First-principles data

compound	space group	case	theory	remark	result
CuFeSb	P4/nmm, #129	(100) slab, thickness t = 3.8 Å	HSE06	-	density of states within about 0.2 eV of the Fermi level 0.212 states/eV per atom; spin polarisation near the Fermi level -32.84 %; largest spin moment on one atom 3.255 μB
Y5ScAl4	P4/mmm, #123	(110) slab, thickness t = 5.0 Å	PBEsol	doubtful	density of states within about 0.2 eV of the Fermi level 1.142 states/eV per atom
ZrNbRu2	Fm-3m, #225	(110) slab, thickness t = 6.7 Å	r²SCAN	doubtful	density of states within about 0.2 eV of the Fermi level 0.722 states/eV per atom
AuAg5	P4/mmm, #123	(110) slab, thickness t = 8.2 Å	HISS	doubtful	density of states within about 0.2 eV of the Fermi level 0.267 states/eV per atom
Ti3Ir2Ge3	P-62m, #189	(10-10) slab, thickness t = 18.3 Å	SOGGA	-	density of states within about 0.2 eV of the Fermi level 0.774 states/eV per atom
ZrTi2Fe3	P4/mmm, #123	(110) slab, thickness t = 4.2 Å	BEEF-vdW	doubtful	density of states within about 0.2 eV of the Fermi level 1.272 states/eV per atom; spin polarisation near the Fermi level -42.53 %; largest spin moment on one atom 1.417 μB
WMo2Ge4Si2	Fmm2, #42	-	N12	-	density of states within about 0.2 eV of the Fermi level 0.157 states/eV per atom
MgPt5Ag2	I4/mmm, #139	-	HSE06	-	density of states within about 0.2 eV of the Fermi level 0.574 states/eV per atom
Rh2Pt	Pnma, #62	(100) slab, thickness t = 8.1 Å	r²SCAN	-	density of states within about 0.2 eV of the Fermi level 1.827 states/eV per atom
Y6BiSe5	C2/m, #12	(010) slab, thickness t = 18.4 Å	r²SCAN	-	density of states within about 0.2 eV of the Fermi level 0.438 states/eV per atom
Au8Cu	I4/mmm, #139	-	PBEsol	-	density of states within about 0.2 eV of the Fermi level 0.263 states/eV per atom
Au2SiTe4	I-42m, #121	-	r2SCAN+SOC	-	density of states within about 0.2 eV of the Fermi level 0.581 states/eV per atom